{"formula": "Na3Cd2IrO6", "sg": "C2/m", "xc": "r2SCAN", "absorption cross section per unit volume of a small sphere in water from 400 to 700 nm [μm²/μm³]": 7.6, "absorption cross section per unit volume of a small sphere in water from 700 to 1350 nm [μm²/μm³]": 8.8}
{"formula": "Na2AuBi", "sg": "Cmcm", "xc": "r2SCAN+rVV10", "distance to the convex hull [meV atom⁻¹]": 0.0, "crystal binding energy relative to isolated atoms [eV atom⁻¹]": 2.57, "density [g/cm³]": 7.21, "spin-orbit-corrected formation energy per atom [eV atom⁻¹]": -0.396}